First-principles data

WC predicts that BaSrIn2Al2Te8 (P422) (remark: doubtful: it includes the strain energy of another functional's geometry) has a mixing enthalpy with respect to P4/nbm BaInAlTe4 and P4/nbm SrInAlTe4 of 0.500 meV per atom.